Simulation summary

r2SCAN gives Zr3Mn2Ni (space group P4/mmm) a ⟨V$_{Bader}$⟩(Zr) of 16.9 Å^3, a ⟨V$_{Bader}$⟩(Mn) of 19.6 Å^3 and a ⟨V$_{Bader}$⟩(Ni) of 18.2 Å^3.
r2SCAN predicts that Cu$_{3}$OF$_{5}$ (space group P2$_{1}$) has a ⟨V$_{Bader}$⟩(Cu) of 8.4 Å^3, a ⟨V$_{Bader}$⟩(O) of 12.5 Å^3 and a ⟨V$_{Bader}$⟩(F) of 11.8 Å^3.
r2SCAN gives BaMg$_{4}$Sn$_{2}$ (space group P4$_{2}$/mnm) a ⟨V$_{Bader}$⟩(Ba) of 29.5 Å^3, a ⟨V$_{Bader}$⟩(Mg) of 12.6 Å^3 and a ⟨V$_{Bader}$⟩(Sn) of 56.7 Å^3.
r2SCAN gives Mg$_{4}$Ag$_{2}$Zn (space group R$\bar{3}$m) a ⟨V$_{Bader}$⟩(Mg) of 7.6 Å^3, a ⟨V$_{Bader}$⟩(Ag) of 40.5 Å^3 and a ⟨V$_{Bader}$⟩(Zn) of 25.7 Å^3.
r2SCAN gives WFeCo$_{2}$ (space group P4/mmm) a ⟨V$_{Bader}$⟩(W) of 13.6 Å^3, a ⟨V$_{Bader}$⟩(Fe) of 10.5 Å^3 and a ⟨V$_{Bader}$⟩(Co) of 11.2 Å^3.
r²SCAN+rVV10 predicts that CaCeAg2Cl8 (space group P2/m) has a ⟨V$_{Bader}$⟩(Ag) of 19.1 Å^3, a ⟨V$_{Bader}$⟩(Ca) of 13.2 Å^3, a ⟨V$_{Bader}$⟩(Ce) of 18.0 Å^3 and a ⟨V$_{Bader}$⟩(Cl) of 30.8 Å^3.
r²SCAN+rVV10 predicts that C$_{16}$H$_{16}$Cl$_{2}$GaNO$_{3}$ (space group P$\bar{1}$) has a ⟨V$_{Bader}$⟩(N) of 13.4 Å^3, a ⟨V$_{Bader}$⟩(H) of 6.5 Å^3, a ⟨V$_{Bader}$⟩(Ga) of 9.6 Å^3, a ⟨V$_{Bader}$⟩(C) of 10.0 Å^3, a ⟨V$_{Bader}$⟩(O) of 13.7 Å^3 and a ⟨V$_{Bader}$⟩(Cl) of 31.3 Å^3.
r2SCAN gives BaSrPt$_{10}$ (space group Pmmm) a ⟨V$_{Bader}$⟩(Ba) of 22.2 Å^3, a ⟨V$_{Bader}$⟩(Sr) of 17.0 Å^3 and a ⟨V$_{Bader}$⟩(Pt) of 18.9 Å^3.
r2SCAN predicts that LaPd6Al4 (space group P-6m2) has a ⟨V$_{Bader}$⟩(La) of 21.1 Å^3, a ⟨V$_{Bader}$⟩(Pd) of 21.7 Å^3 and a ⟨V$_{Bader}$⟩(Al) of 7.7 Å^3.
r²SCAN+rVV10 gives Sn$_{2}$SeS (space group Pmn2$_{1}$) a ⟨V$_{Bader}$⟩(Sn) of 23.5 Å^3, a ⟨V$_{Bader}$⟩(Se) of 29.4 Å^3 and a ⟨V$_{Bader}$⟩(S) of 27.3 Å^3.
r²SCAN+rVV10 predicts that RbTiSeS$_{2}$ (space group P$\bar{1}$) has a ⟨V$_{Bader}$⟩(Rb) of 27.6 Å^3, a ⟨V$_{Bader}$⟩(Ti) of 9.8 Å^3, a ⟨V$_{Bader}$⟩(Se) of 32.4 Å^3 and a ⟨V$_{Bader}$⟩(S) of 31.3 Å^3.
r2SCAN gives Ti4MoFe3 (space group P4/mmm) a ⟨V$_{Bader}$⟩(Ti) of 9.7 Å^3, a ⟨V$_{Bader}$⟩(Mo) of 19.7 Å^3 and a ⟨V$_{Bader}$⟩(Fe) of 16.5 Å^3.
r²SCAN+rVV10 predicts that HgCd$_{7}$Te$_{8}$ (space group F$\bar{4}$3m) has a ⟨V$_{Bader}$⟩(Hg) of 29.8 Å^3, a ⟨V$_{Bader}$⟩(Cd) of 24.6 Å^3 and a ⟨V$_{Bader}$⟩(Te) of 44.0 Å^3.
r2SCAN gives Ca4Pd2Ag3 (space group P-3m1) a ⟨V$_{Bader}$⟩(Ca) of 14.5 Å^3, a ⟨V$_{Bader}$⟩(Pd) of 31.9 Å^3 and a ⟨V$_{Bader}$⟩(Ag) of 27.9 Å^3.
r²SCAN+rVV10 gives Cs$_{2}$RbPb$_{2}$I$_{7}$ (space group I4/mmm) a ⟨V$_{Bader}$⟩(Cs) of 44.2 Å^3, a ⟨V$_{Bader}$⟩(Rb) of 36.6 Å^3, a ⟨V$_{Bader}$⟩(Pb) of 25.3 Å^3 and a ⟨V$_{Bader}$⟩(I) of 57.1 Å^3.
r2SCAN predicts that Zr$_{4}$C$_{2}$BiS (space group P$\bar{6}$m2) has a ⟨V$_{Bader}$⟩(Zr) of 13.6 Å^3, a ⟨V$_{Bader}$⟩(C) of 15.4 Å^3, a ⟨V$_{Bader}$⟩(Bi) of 30.4 Å^3 and a ⟨V$_{Bader}$⟩(S) of 21.6 Å^3.
r²SCAN+rVV10 gives Sr8Bi3AsI4 (space group R-3m) a ⟨V$_{Bader}$⟩(Sr) of 22.0 Å^3, a ⟨V$_{Bader}$⟩(Bi) of 58.8 Å^3, a ⟨V$_{Bader}$⟩(As) of 49.9 Å^3 and a ⟨V$_{Bader}$⟩(I) of 55.8 Å^3.
r²SCAN+U gives K$_{4}$Cu$_{3}$F$_{10}$ (space group I4/mmm) a ⟨V$_{Bader}$⟩(K) of 18.2 Å^3, a ⟨V$_{Bader}$⟩(Cu) of 8.5 Å^3 and a ⟨V$_{Bader}$⟩(F) of 13.8 Å^3.
r2SCAN gives YAu$_{2}$ZnGa (space group I$\bar{4}$m2) a ⟨V$_{Bader}$⟩(Y) of 15.8 Å^3, a ⟨V$_{Bader}$⟩(Au) of 25.8 Å^3, a ⟨V$_{Bader}$⟩(Zn) of 14.2 Å^3 and a ⟨V$_{Bader}$⟩(Ga) of 15.8 Å^3.
r²SCAN+rVV10 predicts that ZnBeTe$_{2}$ (space group Pna2$_{1}$) has a ⟨V$_{Bader}$⟩(Zn) of 16.5 Å^3, a ⟨V$_{Bader}$⟩(Be) of 3.0 Å^3 and a ⟨V$_{Bader}$⟩(Te) of 40.4 Å^3.
r2SCAN predicts that Ba3In2O5F2 (space group I4/mmm) has a ⟨V$_{Bader}$⟩(Ba) of 24.5 Å^3, a ⟨V$_{Bader}$⟩(In) of 11.4 Å^3, a ⟨V$_{Bader}$⟩(O) of 14.1 Å^3 and a ⟨V$_{Bader}$⟩(F) of 16.8 Å^3.
r2SCAN predicts that InNb$_{4}$O$_{5}$F (space group P4/mmm) has a ⟨V$_{Bader}$⟩(In) of 23.2 Å^3, a ⟨V$_{Bader}$⟩(Nb) of 12.6 Å^3, a ⟨V$_{Bader}$⟩(O) of 12.3 Å^3 and a ⟨V$_{Bader}$⟩(F) of 12.8 Å^3.
r²SCAN+rVV10 gives Cs$_{2}$BiInCl$_{6}$ (space group P2$_{1}$/c) a ⟨V$_{Bader}$⟩(Cs) of 39.9 Å^3, a ⟨V$_{Bader}$⟩(Bi) of 20.3 Å^3, a ⟨V$_{Bader}$⟩(In) of 27.4 Å^3 and a ⟨V$_{Bader}$⟩(Cl) of 35.5 Å^3.
r²SCAN+rVV10 gives Fr$_{3}$BAsP (space group Cc) a ⟨V$_{Bader}$⟩(Fr) of 44.6 Å^3, a ⟨V$_{Bader}$⟩(B) of 17.1 Å^3, a ⟨V$_{Bader}$⟩(As) of 43.6 Å^3 and a ⟨V$_{Bader}$⟩(P) of 39.0 Å^3.
r²SCAN+U gives KNpO$_{2}$(CO$_{3}$) (space group P6$_{3}$/mmc) a ⟨V$_{Bader}$⟩(K) of 19.1 Å^3, a ⟨V$_{Bader}$⟩(Np) of 15.7 Å^3, a ⟨V$_{Bader}$⟩(C) of 3.0 Å^3 and a ⟨V$_{Bader}$⟩(O) of 15.1 Å^3.
r2SCAN gives Ni2FeGe (space group P4/mmm) a ⟨V$_{Bader}$⟩(Ni) of 11.3 Å^3, a ⟨V$_{Bader}$⟩(Fe) of 10.4 Å^3 and a ⟨V$_{Bader}$⟩(Ge) of 13.3 Å^3.
r2SCAN gives La$_{2}$Co$_{2}$Ge$_{2}$C (space group C2/m) a ⟨V$_{Bader}$⟩(La) of 21.7 Å^3, a ⟨V$_{Bader}$⟩(Co) of 13.9 Å^3, a ⟨V$_{Bader}$⟩(Ge) of 22.4 Å^3 and a ⟨V$_{Bader}$⟩(C) of 13.1 Å^3.
r2SCAN gives YNb$_{2}$Co$_{9}$ (space group R$\bar{3}$m) a ⟨V$_{Bader}$⟩(Y) of 13.6 Å^3, a ⟨V$_{Bader}$⟩(Nb) of 14.8 Å^3 and a ⟨V$_{Bader}$⟩(Co) of 12.9 Å^3.
r2SCAN predicts that InOF (space group Pbcm) has a ⟨V$_{Bader}$⟩(In) of 11.7 Å^3, a ⟨V$_{Bader}$⟩(O) of 12.4 Å^3 and a ⟨V$_{Bader}$⟩(F) of 13.6 Å^3.
r2SCAN gives HoBi$_{2}$O$_{4}$Cl (space group P4/mmm) a ⟨V$_{Bader}$⟩(Ho) of 12.6 Å^3, a ⟨V$_{Bader}$⟩(Bi) of 19.8 Å^3, a ⟨V$_{Bader}$⟩(O) of 13.0 Å^3 and a ⟨V$_{Bader}$⟩(Cl) of 28.3 Å^3.
r2SCAN gives SrSmAlO$_{4}$ (space group I4mm) a ⟨V$_{Bader}$⟩(Sr) of 14.9 Å^3, a ⟨V$_{Bader}$⟩(Sm) of 15.2 Å^3, a ⟨V$_{Bader}$⟩(Al) of 3.1 Å^3 and a ⟨V$_{Bader}$⟩(O) of 12.9 Å^3.
r2SCAN predicts that Ca8Pt3Au2 (space group Cmmm) has a ⟨V$_{Bader}$⟩(Ca) of 16.0 Å^3, a ⟨V$_{Bader}$⟩(Pt) of 40.8 Å^3 and a ⟨V$_{Bader}$⟩(Au) of 50.6 Å^3.